Calculated properties

[r2SCAN+rVV10 shifted to the HSE06 gap] Ba2ClISe in #156: onset of direct absorption at 1 per μm = 4.03 eV, computed onset above band gap = 0.10 eV, onset of direct absorption at 10 per μm = 4.21 eV, direct absorption at 589 nm = 0.00 per μm, efficiency of an ideal solar cell 0.5 μm thick by direct absorption = 0.0 %
[r2SCAN+U shifted to the HSE06 gap] MnO3Rb2 in #63: onset of direct absorption at 1 per μm = 3.18 eV, computed onset above band gap = 0.39 eV, onset of direct absorption at 10 per μm = 3.85 eV, direct absorption at 589 nm = 0.00 per μm, efficiency of an ideal solar cell 0.5 μm thick by direct absorption = 2.1 %
[r2SCAN shifted to the HSE06 gap] Li8PuO6 in R-3: onset of direct absorption at 1 per μm = 3.74 eV, computed onset above band gap = 0.10 eV, onset of direct absorption at 10 per μm = 6.64 eV, direct absorption at 589 nm = 0.00 per μm, efficiency of an ideal solar cell 0.5 μm thick by direct absorption = 0.3 %
[r2SCAN+rVV10 shifted to the HSE06 gap] RbPb2LaCl8 in Pmmm: onset of direct absorption at 1 per μm = 4.81 eV, computed onset above band gap = 0.44 eV, onset of direct absorption at 10 per μm = 5.09 eV, direct absorption at 589 nm = 0.00 per μm, efficiency of an ideal solar cell 0.5 μm thick by direct absorption = 0.0 %
[r2SCAN shifted to the HSE06 gap] F9Li2PdRb3 in #164: onset of direct absorption at 1 per μm = 4.09 eV, computed onset above band gap = 0.28 eV, onset of direct absorption at 10 per μm = 4.51 eV, direct absorption at 589 nm = 0.00 per μm, efficiency of an ideal solar cell 0.5 μm thick by direct absorption = 0.0 %
[r2SCAN shifted to the HSE06 gap] monoclinic double perovskite NbO6ScSr2: onset of direct absorption at 1 per μm = 4.79 eV, computed onset above band gap = 0.20 eV, onset of direct absorption at 10 per μm = 5.02 eV, direct absorption at 589 nm = 0.00 per μm, efficiency of an ideal solar cell 0.5 μm thick by direct absorption = 0.0 %
[r2SCAN shifted to the HSE06 gap] NaScCr2O8·2H2O in #15: onset of direct absorption at 1 per μm = 4.22 eV, computed onset above band gap = 0.02 eV, onset of direct absorption at 10 per μm = 4.32 eV, direct absorption at 589 nm = 0.00 per μm, efficiency of an ideal solar cell 0.5 μm thick by direct absorption = 0.0 %
[r2SCAN+rVV10 shifted to the HSE06 gap] C14H22CoN4O12 in #2: onset of direct absorption at 1 per μm = 4.04 eV, computed onset above band gap = 0.09 eV, onset of direct absorption at 10 per μm = 4.09 eV, direct absorption at 589 nm = 0.00 per μm, efficiency of an ideal solar cell 0.5 μm thick by direct absorption = 0.0 %
[r2SCAN shifted to the HSE06 gap] F12In3K2Rb in #166: onset of direct absorption at 1 per μm = 6.86 eV, computed onset above band gap = 0.14 eV, onset of direct absorption at 10 per μm = 7.75 eV, direct absorption at 589 nm = 0.00 per μm, efficiency of an ideal solar cell 0.5 μm thick by direct absorption = 0.0 %
[r2SCAN+rVV10 shifted to the HSE06 gap] CuRe2O8·4H2O in #2: onset of direct absorption at 1 per μm = 6.19 eV, computed onset above band gap = 1.43 eV, onset of direct absorption at 10 per μm = 6.26 eV, direct absorption at 589 nm = 0.00 per μm, efficiency of an ideal solar cell 0.5 μm thick by direct absorption = 0.0 %
[r2SCAN+rVV10 shifted to the HSE06 gap] C5H10ErNO8 in #4 (remark: 4f levels left out): onset of direct absorption at 1 per μm = 6.57 eV, computed onset above band gap = 0.13 eV, onset of direct absorption at 10 per μm = 6.96 eV, direct absorption at 589 nm = 0.00 per μm, efficiency of an ideal solar cell 0.5 μm thick by direct absorption = 0.0 %
[r2SCAN shifted to the HSE06 gap] Cs3Rb2NpF9 in P-3m1: onset of direct absorption at 1 per μm = 6.24 eV, computed onset above band gap = 2.04 eV, onset of direct absorption at 10 per μm = 8.16 eV, direct absorption at 589 nm = 0.00 per μm, efficiency of an ideal solar cell 0.5 μm thick by direct absorption = 0.0 %
[r2SCAN+U shifted to the HSE06 gap] Ba3MgO9U2 in #164: onset of direct absorption at 1 per μm = 5.06 eV, computed onset above band gap = 1.26 eV, onset of direct absorption at 10 per μm = 5.26 eV, direct absorption at 589 nm = 0.00 per μm, efficiency of an ideal solar cell 0.5 μm thick by direct absorption = 0.1 %
[r2SCAN shifted to the HSE06 gap] LiAl(SeO4)2 in C2/m: onset of direct absorption at 1 per μm = 5.80 eV, computed onset above band gap = 0.58 eV, onset of direct absorption at 10 per μm = 6.58 eV, direct absorption at 589 nm = 0.00 per μm, efficiency of an ideal solar cell 0.5 μm thick by direct absorption = 0.0 %
[r2SCAN shifted to the HSE06 gap] nickel(II) dicyanamide in #136: onset of direct absorption at 1 per μm = 5.07 eV, computed onset above band gap = 0.73 eV, onset of direct absorption at 10 per μm = 5.37 eV, direct absorption at 589 nm = 0.00 per μm, efficiency of an ideal solar cell 0.5 μm thick by direct absorption = 0.0 %
[r2SCAN+U shifted to the HSE06 gap] Ag2Co2GeO6 in C2/m: onset of direct absorption at 1 per μm = 3.74 eV, computed onset above band gap = 0.75 eV, onset of direct absorption at 10 per μm = 4.08 eV, direct absorption at 589 nm = 0.00 per μm, efficiency of an ideal solar cell 0.5 μm thick by direct absorption = 0.4 %
[r2SCAN shifted to the HSE06 gap] SrMg3GeN4 in I41/a: onset of direct absorption at 1 per μm = 3.56 eV, computed onset above band gap = 0.14 eV, onset of direct absorption at 10 per μm = 4.44 eV, direct absorption at 589 nm = 0.00 per μm, efficiency of an ideal solar cell 0.5 μm thick by direct absorption = 1.0 %
[r2SCAN+U shifted to the HSE06 gap] Cr2F11KSr2 in #139: onset of direct absorption at 1 per μm = 6.87 eV, computed onset above band gap = 0.91 eV, onset of direct absorption at 10 per μm = 6.90 eV, direct absorption at 589 nm = 0.00 per μm, efficiency of an ideal solar cell 0.5 μm thick by direct absorption = 0.0 %
[r2SCAN+rVV10 shifted to the HSE06 gap] Ca3BrCl5 in Cmmm: onset of direct absorption at 1 per μm = 6.89 eV, computed onset above band gap = 0.44 eV, onset of direct absorption at 10 per μm = 7.12 eV, direct absorption at 589 nm = 0.00 per μm, efficiency of an ideal solar cell 0.5 μm thick by direct absorption = 0.0 %
[r2SCAN+U shifted to the HSE06 gap] Cr2Cu5O18P4 in #5: onset of direct absorption at 1 per μm = 2.95 eV, computed onset above band gap = 0.03 eV, onset of direct absorption at 10 per μm = 3.02 eV, direct absorption at 589 nm = 0.00 per μm, efficiency of an ideal solar cell 0.5 μm thick by direct absorption = 5.1 %
[r2SCAN shifted to the HSE06 gap] ZnThN2 in R-3m: onset of direct absorption at 1 per μm = 3.26 eV, computed onset above band gap = 0.18 eV, onset of direct absorption at 10 per μm = 3.38 eV, direct absorption at 589 nm = 0.00 per μm, efficiency of an ideal solar cell 0.5 μm thick by direct absorption = 2.4 %
[r2SCAN+rVV10 shifted to the HSE06 gap] Cu2MoO7Se in #14: onset of direct absorption at 1 per μm = 3.51 eV, computed onset above band gap = 0.05 eV, onset of direct absorption at 10 per μm = 3.95 eV, direct absorption at 589 nm = 0.00 per μm, efficiency of an ideal solar cell 0.5 μm thick by direct absorption = 1.2 %
[r2SCAN shifted to the HSE06 gap+SOC] C3H12BiCl3N6S3 in #9: onset of direct absorption at 1 per μm = 3.28 eV, computed onset above band gap = 0.01 eV, onset of direct absorption at 10 per μm = 3.30 eV, direct absorption at 589 nm = 0.00 per μm, efficiency of an ideal solar cell 0.5 μm thick by direct absorption = 2.4 %
[r2SCAN+rVV10 shifted to the HSE06 gap] C6H14N8O4 in #14: onset of direct absorption at 1 per μm = 4.65 eV, computed onset above band gap = 0.40 eV, onset of direct absorption at 10 per μm = 4.68 eV, direct absorption at 589 nm = 0.00 per μm, efficiency of an ideal solar cell 0.5 μm thick by direct absorption = 0.0 %